{"formula": "hexagonal-diamond Ge", "case": "under biaxial strain of -1.2% in the (0001) plane", "xc": "PET-MAD-S 1.6 (machine-learned potential)", "lowest optical phonon at the zone centre (negative if imaginary) [cm⁻¹]": 62.59}
{"formula": "NaSeH", "sg": "No. 57", "xc": "RPBE", "volume [Å³/atom]": 22.1}
{"formula": "GeZnSSe", "sg": "No. 187", "case": "3 GPa", "xc": "rev-vdW-DF2", "calculated smallest direct gap [eV]": 0.309}
{"formula": "NiCs3F5", "sg": "No. 127", "xc": "r2SCAN", "density [g/cm³]": 4.613, "mean distance to the nearest neighbour [Å]": 2.327, "lattice constant a [Å]": 7.839, "lattice constant c [Å]": 6.471, "mean distance from the Ni site to its 4 nearest neighbours [Å]": 1.814}